Computed values

Q: What does r2SCAN meta-GGA give for InPS₄ (I-4, No. 82) (biaxially strained by -0.75% in the (100) plane)?
A: The lowest optical phonon at the zone centre (negative if imaginary) is 84.01 cm⁻¹, the mean electronic relative permittivity is 5.164 and the long-wavelength refractive index (mean over directions) is 2.272.
Measurements on unstrained InPS4 (I-4) find a refractive index of 2.4518 (at 577 nm, along c).

Task: estimate the PET-OMat-S (machine-learned potential) result for Sn₃Si₇ (R3m, No. 160) (biaxially strained by -1.6% in the (0001) plane).
Answer: lowest optical phonon at the zone centre (negative if imaginary) 44.89 cm⁻¹

Task: estimate the PBE+D3(BJ) result for TaSe2 (P63/mmc).
Answer: lowest optical phonon at the zone centre (negative if imaginary) 18.58 cm⁻¹

Task: estimate the WC result for a nanosheet of GST124 (GeSb₂Te₄).
Answer: lowest optical phonon at the zone centre (negative if imaginary) 33.15 cm⁻¹